Calculated properties

Q: What does HSE06 on r2SCAN geometries give for an O atom (bonded to 2 In and 1 Ga; 3.94 Å from the defect) at an O vacancy (charge +2; the missing O was bonded to 2 In and 1 Ga; nearest metals Ga at 1.7 Å, In at 2.5 Å, In at 2.7 Å, Zn at 3.1 Å and In at 3.4 Å) in underdense amorphous InGaZnO₄ of density 4.75 g/cm³ (remark: such values missed their lab check; a learned potential made the glass)?
A: The quadrupole coupling C_Q of ¹⁷O is 4.58 MHz.